C49 TiSi2 (Cmcm, No. 63) | r2SCAN | ρ_calc 4.07 g cm⁻³ | signed distance to the hull of all other phases (positive above) -14 meV/atom | N(EF) 0.24 per eV per atom [measured: density = 3.85 g/cm³ (C49, X-ray)]
FeCl3 (P6_3/mcm, No. 193) | r2SCAN+U+rVV10 | ρ_calc 2.79 g cm⁻³ | signed distance to the hull of all other phases (positive above) 61 meV/atom [measured: FeCl3 (molysite, R-3): density = 2.9 g/cm³ (measured specific gravity)]
Re5OsC2 (P-6m2, No. 187) | r2SCAN | ρ_calc 19.41 g cm⁻³ | cohesive energy 7.69 eV/atom | N(EF) 0.38 per eV per atom
LiUO3 (R3c) | r2SCAN | ρ_calc 7.62 g cm⁻³ | signed distance to the hull of all other phases (positive above) -33 meV/atom | cohesive energy 6.30 eV/atom
MnPdH2 (P4/mmm, No. 123) | r2SCAN | ρ_calc 7.88 g cm⁻³ | cohesive energy 3.08 eV/atom | N(EF) 0.302 per eV per atom
U2WOs2 (Cmcm) | r2SCAN | ρ_calc 19.48 g cm⁻³ | cohesive energy 7.11 eV/atom | N(EF) 0.68 per eV per atom
Mg2V2O7 (C2/m, No. 12) | r2SCAN | ρ_calc 3.29 g cm⁻³ | signed distance to the hull of all other phases (positive above) 14 meV/atom | cohesive energy 5.74 eV/atom [measured: Mg2V2O7 (triclinic, P-1): density = 3.1 g/cm³ (observed density)]
U3Os3Sb4 (I-42d) | r2SCAN+rVV10 | ρ_calc 13.23 g cm⁻³ | signed distance to the hull of all other phases (positive above) 183 meV/atom | cohesive energy 5.75 eV/atom | N(EF) 1.25 per eV per atom
LuTaN2 (P6_3/mmc, No. 194) | r2SCAN | ρ_calc 13.80 g cm⁻³ | signed distance to the hull of all other phases (positive above) -13 meV/atom | cohesive energy 7.19 eV/atom | N(EF) 0.01 per eV per atom
RbBiCo2O6 (C2/m, No. 12) | r2SCAN+rVV10 | ρ_calc 5.48 g cm⁻³ | signed distance to the hull of all other phases (positive above) 58 meV/atom | cohesive energy 4.39 eV/atom
Na3Fe7O12 (C2/m) | r2SCAN+U | ρ_calc 4.49 g cm⁻³ | signed distance to the hull of all other phases (positive above) 78 meV/atom
Ba2PdTeO6 (Fm-3m) | r2SCAN | ρ_calc 7.07 g cm⁻³ | signed distance to the hull of all other phases (positive above) 42 meV/atom | cohesive energy 4.66 eV/atom
Ca2MnTe3 (P-3m1, No. 164) | r2SCAN | ρ_calc 4.79 g cm⁻³ | signed distance to the hull of all other phases (positive above) 57 meV/atom | cohesive energy 3.79 eV/atom
Fe(CN)2 (P4_2/mnm, No. 136) | r2SCAN | ρ_calc 3.07 g cm⁻³ | signed distance to the hull of all other phases (positive above) 457 meV/atom | cohesive energy 5.50 eV/atom [measured: Fe(CN)2 (amorphous): density = 1.601 g/cm³ (298 K)]
Tl3Al2F9 (R3m, No. 160) | r2SCAN | ρ_calc 6.26 g cm⁻³ | signed distance to the hull of all other phases (positive above) 23 meV/atom | cohesive energy 4.57 eV/atom
V8O7F2 (R-3m, No. 166) | r2SCAN+U+rVV10 | ρ_calc 5.04 g cm⁻³
Li2CaZn5Fe2O10 (P1, No. 1) | r2SCAN | ρ_calc 4.54 g cm⁻³ | signed distance to the hull of all other phases (positive above) 53 meV/atom | cohesive energy 4.38 eV/atom
Bi3O4I (C2/c, No. 15) | r2SCAN+D4 | ρ_calc 8.17 g cm⁻³ | signed distance to the hull of all other phases (positive above) 15 meV/atom
BaAuSb2 (P2_1/m, No. 11) | r2SCAN | ρ_calc 7.59 g cm⁻³ | signed distance to the hull of all other phases (positive above) 115 meV/atom | cohesive energy 3.33 eV/atom | N(EF) 0.32 per eV per atom
CrV4O6 (P1, No. 1) | r2SCAN+U | ρ_calc 5.23 g cm⁻³
Sr2Sb2Te (I4/mmm, No. 139) | PBE | ρ_calc 5.32 g cm⁻³ | signed distance to the hull of all other phases (positive above) 90 meV/atom | cohesive energy 3.22 eV/atom | N(EF) 0.27 per eV per atom
CsVWO6 (P21/m) | r2SCAN | ρ_calc 5.42 g cm⁻³ | cohesive energy 5.76 eV/atom
wurtzite BeO | r2SCAN | ρ_calc 3.03 g cm⁻³ | cohesive energy 6.30 eV/atom [measured: density = 3.01 g/cm³ (wurtzite, X-ray density), cohesive energy = 269 kcal/mol (298 K)]
ZrNbAl4 (F-43m, No. 216) | r2SCAN | ρ_calc 4.86 g cm⁻³ | signed distance to the hull of all other phases (positive above) 55 meV/atom | cohesive energy 4.89 eV/atom | N(EF) 0.34 per eV per atom